DFT results

We ran DFT (PBEsol) on a free-standing 0.49 nm thick (110) film of Ni [Fm-3m] (4 atomic layers, 300 K, current along [1-10]) (remark: not checked against measurements) and found that its Sharvin conductance per unit width with E$_F$ shifted by -0.2 eV is 10.2 G₀/nm, its Sharvin conductance per unit width with E$_F$ shifted by -0.1 eV is 10.6 G₀/nm, its Sharvin conductance per unit width with E$_F$ shifted by +0.1 eV is 10.8 G₀/nm and its Sharvin conductance per unit width with E$_F$ shifted by +0.2 eV is 11.6 G₀/nm.

We ran RPBE on rescaled PBEsol geometries on an isolated 2.38 nm thick (0001) slab of Co [P6$_3$/mmc] (12 atomic layers thick, [11$\bar{2}$0] transport direction, T = 300 K) (remark: not checked against measurements) and found that its Sharvin conductance per unit width with E$_F$ shifted by -0.2 eV is 32.9 G₀/nm, its Sharvin conductance per unit width with E$_F$ shifted by -0.1 eV is 32.9 G₀/nm, its Sharvin conductance per unit width with E$_F$ shifted by +0.1 eV is 35.0 G₀/nm and its Sharvin conductance per unit width with E$_F$ shifted by +0.2 eV is 37.3 G₀/nm.

We ran r2SCAN meta-GGA on a free-standing 0.67 nm thick (100) film of NbP [I41md] (4 atomic layers, with 2.6 H atoms/nm² adsorbed in an ordered layer on the top face, 300 K, current along [001]) (remark: not checked against measurements) and found that its Sharvin conductance per unit width with E$_F$ shifted by -0.2 eV is 1.07 G₀/nm, its Sharvin conductance per unit width with E$_F$ shifted by -0.1 eV is 1.93 G₀/nm, its Sharvin conductance per unit width with E$_F$ shifted by +0.1 eV is 2.66 G₀/nm and its Sharvin conductance per unit width with E$_F$ shifted by +0.2 eV is 1.92 G₀/nm.

We ran RPBE on rescaled r2SCAN geometries on an isolated 1.24 nm thick (111) slab of TiSi$_2$ [Fddd] (axes labelled so that a is shortest and c longest, 20-layer slab, both surfaces Si-terminated, cut plane 0.28 Å above the next Si layer, 4.4 H atoms/nm² in an ordered overlayer on the upper surface, T = 300 K, transport along [1$\bar{1}$0]) (remark: not checked against measurements) and found that its ballistic conductance divided by width (G$_b$/W) is 5.11 G₀/nm, its ballistic Landauer conductance per cross-sectional area G/A is 0.316 ×10¹⁵ S/m², its area-normalized ballistic conductance relative to bulk is 0.515 and its electrical conductivity normalized to the bulk value for the same constant relaxation time is 0.235.

When an isolated 1.17 nm thick (10$\bar{1}$0) slab of Ru [P6$_3$/mmc] (10-layer slab, Ru-terminated on both sides with an as-cut outer interlayer spacing of 0.78 Å, ordered H adlayer on the top surface at 8.7 atoms/nm², transport along [1$\bar{2}$10] at 300 K) is calculated with PBEsol on rescaled r2SCAN geometries (remark: not checked against measurements; functionals differ widely on its moments), the ballistic conductance divided by width (G$_b$/W) is 19.1 G₀/nm, the ballistic Landauer conductance per cross-sectional area G/A is 1.27 ×10¹⁵ S/m², the area-normalized ballistic conductance relative to bulk is 0.865, the electrical conductivity normalized to the bulk value for the same constant relaxation time is 0.595, the majority-spin ballistic conductance fraction G$_{maj}$/(G$_{maj}$ + G$_{min}$) is 50 % and the ballistic conductance relative to the clean film along the same crystal direction is 0.909.

We ran r2SCAN meta-GGA on an isolated 0.44 nm thick (100) slab of TaN [Fm$\bar{3}$m] (2 atomic layers thick, [011] transport direction, T = 300 K) (remark: not checked against measurements) and found that its ballistic conductance divided by width (G$_b$/W) is 10.3 G₀/nm, its ballistic Landauer conductance per cross-sectional area G/A is 1.81 ×10¹⁵ S/m², its area-normalized ballistic conductance relative to bulk is 1.10 and its electrical conductivity normalized to the bulk value for the same constant relaxation time is 0.880.

When an isolated 1.17 nm thick (111) slab of HfN [Fm$\bar{3}$m] (9 atomic planes, both outermost planes Hf, [1$\bar{2}$1] transport at 300 K) is calculated with r2SCAN meta-GGA (remark: not checked against measurements; magnetic here, unlike the bulk, perhaps spuriously; functionals differ widely on its moments), the ballistic conductance divided by width (G$_b$/W) is 8.43 G₀/nm, the ballistic Landauer conductance per cross-sectional area G/A is 0.558 ×10¹⁵ S/m², the area-normalized ballistic conductance relative to bulk is 0.482, the electrical conductivity normalized to the bulk value for the same constant relaxation time is 0.181 and the majority-spin ballistic conductance fraction G$_{maj}$/(G$_{maj}$ + G$_{min}$) is 45 %.

When an isolated 3 nm thick (010) slab of NiSi [Pnma] (thickness: 18 atomic layers, top-side adsorbate: ordered N at 3.5 atoms/nm², temperature: 300 K, transport direction: [001]) is calculated with r2SCAN meta-GGA (remark: not checked against measurements), the ballistic conductance divided by width (G$_b$/W) is 14.0 G₀/nm, the ballistic Landauer conductance per cross-sectional area G/A is 0.362 ×10¹⁵ S/m², the area-normalized ballistic conductance relative to bulk is 0.721, the electrical conductivity normalized to the bulk value for the same constant relaxation time is 0.486 and the ballistic conductance relative to the clean film along the same crystal direction is 0.870.

When a free-standing 2.95 nm thick (110) film of WSi2 [I4/mmm] (13 atomic layers, 300 K, current along [1-1-1]) is calculated with PBEsol on rescaled r2SCAN geometries (remark: not checked against measurements), the Sharvin conductance per unit width with E$_F$ shifted by -0.2 eV is 12.1 G₀/nm, the Sharvin conductance per unit width with E$_F$ shifted by -0.1 eV is 10.8 G₀/nm, the Sharvin conductance per unit width with E$_F$ shifted by +0.1 eV is 9.93 G₀/nm and the Sharvin conductance per unit width with E$_F$ shifted by +0.2 eV is 9.96 G₀/nm.

When an isolated 1.12 nm thick (100) slab of PdSi [Pnma] (16 atomic layers thick, terminated on each side by Si 0.97 Å above the next Pd plane before relaxation, current in the [010] direction at 300 K) is calculated with r2SCAN meta-GGA (remark: not checked against measurements), the ballistic conductance divided by width (G$_b$/W) is 6.04 G₀/nm, the ballistic Landauer conductance per cross-sectional area G/A is 0.418 ×10¹⁵ S/m², the area-normalized ballistic conductance relative to bulk is 0.851 and the electrical conductivity normalized to the bulk value for the same constant relaxation time is 0.618.

When an isolated 0.65 nm thick (11$\bar{2}$0) slab of MoP [P$\bar{6}$m2] (thickness: 4 atomic layers, top-side adsorbate: ordered F at 5.6 atoms/nm², temperature: 300 K, transport direction: [1$\bar{1}$00]) is calculated with r2SCAN meta-GGA (remark: not checked against measurements; very sensitive to the Fermi level), the ballistic conductance divided by width (G$_b$/W) is 1.16 G₀/nm, the ballistic Landauer conductance per cross-sectional area G/A is 0.139 ×10¹⁵ S/m², the area-normalized ballistic conductance relative to bulk is 0.235, the electrical conductivity normalized to the bulk value for the same constant relaxation time is 0.0554 and the ballistic conductance relative to the clean film along the same crystal direction is 0.454.

We ran r2SCAN meta-GGA on a free-standing 1.78 nm thick (0001) film of Re [P63/mmc] (8 atomic layers, 300 K, current along [11-20]) (remark: not checked against measurements) and found that its Sharvin conductance per unit width with E$_F$ shifted by -0.2 eV is 30.9 G₀/nm, its Sharvin conductance per unit width with E$_F$ shifted by -0.1 eV is 27.0 G₀/nm, its Sharvin conductance per unit width with E$_F$ shifted by +0.1 eV is 22.1 G₀/nm and its Sharvin conductance per unit width with E$_F$ shifted by +0.2 eV is 22.5 G₀/nm.